First-principles data

Formula & System & Method & Remark & Arrhenius activation energy of molecular desorption (250 °C) [eV] & Log10 of the rate constant of molecular desorption in s⁻¹ (150 °C) & Log10 of the rate constant of molecular desorption in s⁻¹ (250 °C) & Log10 of the rate constant of molecular desorption in s⁻¹ (350 °C) & Log10 of the rate constant of molecular desorption in s⁻¹ (450 °C) \\
\hline
methylated a-SiO2 representing SiOCH, with surface densities of 2.8 nm⁻² for Si-CH3 and 1.4 nm⁻² for OH & isopropanol adsorbed, cell footprint 1.45 nm² & transition-state theory on ωB97M-V//r2SCAN+rVV10 & not checked against measurements; one patch of a glass that a learned potential made; the slab may have a lower form & 0.74 & 8.1 & 9.9 & 11.0 & 11.8 \\